{"formula": "wurtzite ZnO with Ca on 16.7% of the cation sites", "case": "stress-free, one quasi-random Zn40Ca8O48 cell, single domain", "xc": "r2SCAN+rVV10", "remark": "not checked against measurements", "e33 [C m⁻²]": 1.65, "e31 [C m⁻²]": -0.67, "e15 [C m⁻²]": -0.47, "e31,f [C m⁻²]": -1.85}
{"formula": "NO adsorbed on Co/Si-terminated CoSi2(110)", "case": "slab cell with a surface area of 1.21 nm²", "xc": "optB88-vdW//rev-vdW-DF2", "remark": "not checked against measurements; the surface itself rearranges", "ΔE_ads per adsorbate (mean, 10.7 nm^-2, negative = exothermic) [eV]": -1.97, "ΔE_ads per adsorbate (mean, 11.5 nm^-2, negative = exothermic) [eV]": -1.81}
{"formula": "the gas-phase reaction WO2Br2 + NH3 → WO2Br(NH2) + HBr", "xc": "r2SCAN-D4//PBE0-D3(BJ)", "remark": "not checked against measurements; the barrier from the reactants' complex may be much higher", "one-step barrier height in enthalpy at 298 K with respect to the free reactants [kJ mol⁻¹]": 53.8}
{"formula": "InGaZnO4", "sg": "P2/m", "case": "O self-interstitial paired with H in an interstitial position, Ga and Zn ordered in rows, charge 0, spin 1/2, about C1 symmetry, nucleus: Zn with 5 O at 1.96 to 2.05 Å, 2.05 Å from the atom with the most spin", "xc": "r2SCAN on HSE06 geometries", "remark": "this charge is never the stable one", "⁶⁷Zn quadrupolar coupling constant C_Q [MHz]": -15.7, "spin density integrated over the atom's Voronoi cell [electrons]": 0.004}